orthorhombic Sc6ZrIn5 (Immm, #71)
functional: DFT-r2SCAN
plasma frequency: 1.96 eV
rms Fermi velocity: 2.06 ×10⁵ m/s
resistivity times mean free path: 29.6 ×10⁻¹⁶ Ω m²
lowest plasma frequency: 1.68 eV
highest plasma frequency: 2.25 eV
resistivity times mean free path along best axis: 23.3 ×10⁻¹⁶ Ω m²

tetragonal Ta4Nb5V (P4/mmm, #123)
functional: DFT-r2SCAN
plasma frequency: 5.81 eV
rms Fermi velocity: 4.23 ×10⁵ m/s
resistivity times mean free path: 6.67 ×10⁻¹⁶ Ω m²
lowest plasma frequency: 4.33 eV
highest plasma frequency: 6.42 eV
resistivity times mean free path along best axis: 5.43 ×10⁻¹⁶ Ω m²

tetragonal Ta2TeSe8 (I422, #97)
functional: r2SCAN+rVV10
plasma frequency: 1.19 eV
rms Fermi velocity: 4.17 ×10⁵ m/s
resistivity times mean free path: 160 ×10⁻¹⁶ Ω m²
lowest plasma frequency: 0.38 eV
highest plasma frequency: 1.99 eV
resistivity times mean free path along best axis: 58.4 ×10⁻¹⁶ Ω m²

tetragonal Ba2PdPt3Bi4 (P-4m2, #115)
functional: r2SCAN+rVV10
plasma frequency: 3.80 eV
rms Fermi velocity: 5.06 ×10⁵ m/s
resistivity times mean free path: 19.4 ×10⁻¹⁶ Ω m²
lowest plasma frequency: 2.04 eV
highest plasma frequency: 4.42 eV
resistivity times mean free path along best axis: 14.3 ×10⁻¹⁶ Ω m²